DFT results

TaOsTe₄ (Pmn2₁) (r2SCAN-optimized geometry with lattice parameters a < b < c) was studied in r²SCAN + Boltzmann transport with a constant relaxation time (remark: this method missed its lab check on Hall coefficients for a constant mean free path; without dispersion, so weakly bound layers or chains may lie too far apart; so anisotropic that a polycrystal's value can lie far from the mean), where its ordinary weak-field Hall coefficient at 295 K (negative if electron-like) (field along a) equals 31.3 ×10⁻¹⁰ m³/C, its ordinary weak-field Hall coefficient at 295 K (negative if electron-like) (field along b) equals 15.2 ×10⁻¹⁰ m³/C, its ordinary weak-field Hall coefficient at 295 K (negative if electron-like) (field along c) equals 10.8 ×10⁻¹⁰ m³/C and its ordinary weak-field Hall coefficient at 295 K (negative if electron-like) (averaged over directions) equals 19.1 ×10⁻¹⁰ m³/C.

The band of the Si-O stretch of O bonded to Hf and Si (mixed with the Hf-O stretch of O bonded to Hf and Si; one mode per cell) at the reacting site before the step O-HfCl3* + NH3 → O-HfCl2(NH2)* + HCl (earlier: HfCl4 binds at O-H and loses Cl as HCl) on α-cristobalite SiO₂(101) with a single-silanol density of 4.9 nm⁻² (computational cell 1.6 nm² in area) was studied in rev-vdW-DF2 (remark: not checked against measurements), where its infrared intensity (per cell, field normal to the surface) equals 340 km/mol.

Within GGA-PBEsol, Pca2₁ Hf₀.₇₅Zr₀.₂₅O₂ with 3.12% Sr on cation sites, compensated by vacancies on 1.56% of O sites (zero stress, one Hf₂₃Zr₈SrO₆₃ special quasirandom structure (SQS)) is found to have a mean static permittivity (at fixed strain) of 23.3, a static permittivity along the long axis a (at fixed strain) of 20.8, a static permittivity along b (at fixed strain) of 25.0 and a static permittivity along the polar axis c (at fixed strain) of 24.2.

Within RPBE//rev-vdW-DF2, EtCpH* → EtCp* + H* on the Ru(101̄1) surface (EtCpH: 1-ethylcyclopentadiene) is found to have an activation barrier from the adsorbed reactant of 0.02 eV and an energy of the transition state relative to the gas-phase reactant of -0.75 eV.

A rhenium dopant on a carbon site in 4H-silicon carbide (site 2a, first coordination shell 4 × Si, average site–Si distance 1.89 Å) was studied in HSE, where its distance from the Re atom to its nearest neighbour, Si (charge 0) equals 2.18 Å, its displacement of the Re atom from the lattice site (charge 0) equals 1.01 Å, its distance from the Re atom to its nearest neighbour, Si (charge -1) equals 2.16 Å and its displacement of the Re atom from the lattice site (charge -1) equals 1.04 Å.

the reaction Al(CH2CHCH2)(N(CH3)2)2* → Al(CH2CHCH2)(N(CH3)2)* + N(CH3)2* on Al/Co-terminated CoAl(110) was studied in harmonic transition-state theory on r²SCAN+rVV10//rev-vdW-DF2 (remark: the same calculation in rev-vdW-DF2 missed its lab check on barriers; the slab's lower magnetic state isn't used), where its log10 of the backward rate constant in s⁻¹ (300 °C, per site at unit coverages) equals 9.9 and its log10 of the reaction probability per collision from the gas (300 °C) equals 0.0.

Within LDA, w-Al₀.₆₇Sc₀.₃₃N:(Si,C) with Si substituting 8.33% of cations and C substituting 8.33% of anions (0 GPa, Al₂₈Sc₁₆Si₄C₄N₄₄ quasirandom supercell, single configuration, one polar domain) (remark: the same calculation in r2SCAN+rVV10 missed its lab check) is found to have a piezoelectric constant d33 of 31.3 pm/V, a piezoelectric constant d31 of -10.8 pm/V, a piezoelectric constant d15 of -2.2 pm/V and a piezoelectric constant d33,f of a clamped film (along c) of 15.99 pm/V.

Within harmonic transition-state theory on RPBE//rev-vdW-DF2, scission of chemisorbed SiF into F and Si adatoms on Si-terminated CoSi₂(111) (remark: the saddle has no imaginary mode on a rigid slab) is found to have a log10 of the forward rate constant in s⁻¹ (200 °C) of 0.8, a log10 of the forward rate constant in s⁻¹ (300 °C) of 2.9, a log10 of the forward rate constant in s⁻¹ (400 °C) of 4.4 and a log10 of the backward rate constant in s⁻¹ (300 °C, per site at unit coverages) of 6.5.

*CH₃NH₂ → *CH₂NH₂ + *H on the Al/Ir-terminated IrAl(110) facet was studied in r²SCAN+rVV10//rev-vdW-DF2 (remark: not checked against measurements), where its reaction energy (each species adsorbed separately) equals -0.19 eV.

Within TASK, interstitial C near the interface of SiO₂ with the ±c faces of 4H-SiC (0.7 Å into the 4H-SiC from interface 2, the C face, (000-1), of 4H-SiC against SiO2, bonded to 1 C + 3 Si at charge +2, bonded to 1 C + 1 H + 2 Si at charge -2) (remark: one site in one model; the same calculation in HSE06 missed its lab check) is found to have an effective correlation energy U (charge +1) of 0.59 eV.

The etch step (*Si)2SiF2 + HF(g) + NH3(g) → (*Si)SiF3 + *SiH + NH3(g) (HF breaking the Si-Si back bond, with NH3 as the proton's relay; once the site has reacted with 1 HF) on Si(100)-(2×1) passivated with one H per dimer atom (two per dimer) (periodic surface cell, 1.18 nm² in area) was studied in transition-state theory on rev-vdW-DF2//r²SCAN+rVV10 (remark: r2SCAN+rVV10 missed its lab check on barriers), where its log10 of the rate constant of crossing the barrier in s⁻¹ (from the adsorbed state, 25 °C) equals 2.1, its log10 of the rate constant of crossing the barrier in s⁻¹ (from the adsorbed state, 250 °C) equals 6.2 and its log10 of the rate constant of crossing the barrier in s⁻¹ (from the adsorbed state, 600 °C) equals 8.5.

Within r²SCAN, GaN (P63mc) with Be on 2.78% of the Ga sites (1.2×10²¹ cm⁻³) (periodic array of neutral dopants, at the undoped r2SCAN lattice, no spin-orbit coupling) (remark: not checked against measurements) is found to have a shift of the valence band edge on doping (aligned at the host's cores) of 0.072 eV, a spectral weight kept by the valence band edge of 96 %, a share of the valence band edge on Be of 0.4 %, a shift of the conduction band edge on doping (aligned at the host's cores) of 0.084 eV, a spectral weight kept by the conduction band edge of 99 % and a share of the conduction band edge on Be of 0.4 %.